- a-HfO2 slab with 6.7 surface OH per nm², reaction Hf(NO3)4 → Hf(NO3)3* + NO3* at a full inhibitor layer of aniline (bound by aniline + OH* → C6H6N* + H2O; 4.2 per nm²), in-plane cell area 1.19 nm²: optB88-vdW//r2SCAN+rVV10 (remark: not checked against measurements; one patch of a glass that a learned potential made; other bonds change too) reaction energy (from the separated reactants to the adsorbed products) 1.03 eV
- clean (100) surface of TiN, reaction Ru(EtCp)(NC4H4) → Ru(EtCp)* + NC4H4* (Ru(EtCp)(NC4H4) = (ethylcyclopentadienyl)(pyrrolyl)ruthenium), in-plane cell area 1.16 nm², pressure of the gas 10 Pa: transition-state theory on r2SCAN+rVV10 (remark: this method missed its lab check on sticking probabilities; a higher saddle may lie on the way; a lower, reacted state exists; an approximate top, which may be no true saddle; with estimated vibrations) log10 of the net rate per site in s⁻¹, ignoring competing reactions (150 °C) 0.1, log10 of the net rate per site in s⁻¹, ignoring competing reactions (250 °C) 2.6, log10 of the net rate per site in s⁻¹, ignoring competing reactions (350 °C) 2.8, log10 of the net rate per site in s⁻¹, ignoring competing reactions (450 °C) 2.3
- Cu(111) (clean surface), reaction [C4H7O2]* + Ru(tmm)(CO)3 → [C4H7O2]Ru(tmm)(CO)2* + CO (Ru(tmm)(CO)3 = tricarbonyl(trimethylenemethane)ruthenium) at a full inhibitor layer of butanoic acid (bound by nPrCOOH → C4H7O2* + ½ H2; 6.1 per nm²), in-plane cell area 1.48 nm², pressure of the gas 10 Pa: transition-state theory on r2SCAN+rVV10 (remark: not checked against measurements; from a constrained structure, not a true saddle; with estimated vibrations) log10 of the prefactor of the reaction from the adsorbed state in s⁻¹ (250 °C) 12.6, log10 of the rate constant of the reaction from the adsorbed state in s⁻¹ (250 °C) -30.8
- bare Mo(110), MoCl5 adsorbed on a full inhibitor layer of phenylphosphonic acid (bound by PhPO3H2 → PC6H6O3* + ½ H2; 2.0 per nm²), 1.54 nm² cell: rev-vdW-DF2//r2SCAN+rVV10 (remark: not checked against measurements; the adsorbed precursor is ionized, so this holds only at about one per cell) molecular adsorption energy (negative if bound) -2.30 eV
- amorphous SiO2 with 4.1 OH per nm² after the reaction O-H* + CoCp(CO)2 → O-Co(CO)2* + CpH, H2 adsorbed, in-plane cell area 1.45 nm², pressure of the gas 10 Pa: transition-state theory on rev-vdW-DF2//r2SCAN+rVV10 (remark: not checked against measurements; one patch of a glass that a learned potential made; the precursor's own reaction is doubtful; the slab has a lower form) log10 of the equilibrium fractional coverage by the intact molecule, ignoring reactions (250 °C) -7.1
- W(110) (clean surface), reaction [C2H5O]* + MoF6 → F* + [C2H5O]MoF5 at a full inhibitor layer of ethanol (bound by EtOH → C2H5O* + ½ H2; 6.7 per nm²), in-plane cell area 1.48 nm², pressure of the gas 10 Pa: transition-state theory on optB88-vdW//r2SCAN+rVV10 (remark: not checked against measurements; from a constrained structure, not a true saddle; the adsorbed precursor is ionized, so this holds only at about one per cell; the top may be a constrained point on the way into the layer; with estimated vibrations) log10 of the rate constant of the reaction from the adsorbed state in s⁻¹ (400 °C) 0.0
- a-Al2O3 slab with 7.2 surface OH per nm², MoO2Cl2 adsorbed on a full inhibitor layer of pinacolborane (bound by HBpin + H* → BC6H12O2* + H2; 2.7 per nm²), less one molecule per cell,, in-plane cell area 1.11 nm²: transition-state theory on ωB97M-V//r2SCAN+rVV10 (remark: not checked against measurements; one patch of a glass that a learned potential made; the slab has a lower form; with estimated vibrations) Arrhenius activation energy of molecular desorption (400 °C) 1.56 eV, log10 of the rate constant of molecular desorption in s⁻¹ (250 °C) 3.3, log10 of the rate constant of molecular desorption in s⁻¹ (400 °C) 6.7, log10 of the rate constant of molecular desorption in s⁻¹ (550 °C) 8.8
- Co(0001) (clean surface), reaction RuCpEt(CO)2 → Ru(C5H5)(CO)2* + Et* (RuCpEt(CO)2 = dicarbonyl(cyclopentadienyl)(ethyl)ruthenium), in-plane cell area 0.84 nm²: rev-vdW-DF2//r2SCAN+rVV10 (remark: not checked against measurements; a structure isn't fully relaxed) reaction energy (from the separated reactants to the adsorbed products, with the surface annealed) -2.71 eV
- Ru(0001) (clean surface), reaction [C2F3O2]* + HfCl4 → Cl* + [C2F3O2]HfCl3* at a full inhibitor layer of CF3COOH (bound by CF3COOH → C2O2F3* + ½ H2; 6.3 per nm²), in-plane cell area 1.57 nm², pressure of the gas 10 Pa: transition-state theory on r2SCAN+rVV10 (remark: not checked against measurements; from a constrained structure, not a true saddle; the top may be a constrained point on the way into the layer; with estimated vibrations) log10 of the net rate per site in s⁻¹, ignoring competing reactions (150 °C) -19.6, log10 of the net rate per site in s⁻¹, ignoring competing reactions (250 °C) -15.9, log10 of the net rate per site in s⁻¹, ignoring competing reactions (350 °C) -13.4
- Co native oxide surface model: wurtzite CoO(0001), 5.7 OH/nm², all bridging, bis(ethylcyclopentadienyl)ruthenium adsorbed on a full inhibitor layer of (dimethylamino)trimethylsilane (bound by SiMe3(NMe2) + H* → SiC3H9* + C2H7N; 2.8 per nm²), less one molecule per cell,, in-plane cell area 1.40 nm², pressure of the gas 10 Pa: transition-state theory on HSE06-D3(BJ)//r2SCAN+rVV10 (remark: not checked against measurements; with estimated vibrations) log10 of the equilibrium fractional coverage by the intact molecule, ignoring reactions (250 °C) -5.0
- bare cubic TaN(100), distorted, reaction C2H3O2* → C2H3O* + O* at a full inhibitor layer of acetic acid (bound by AcOH → C2H3O2* + ½ H2; 5.2 per nm²), in-plane cell area 1.54 nm²: r2SCAN+rVV10 (remark: this method missed its lab check on layers' densities and losses; the ideal slab's distortion is peculiar to this cell; the products may lie far above their lowest places) reaction energy (to the adsorbed products) 1.81 eV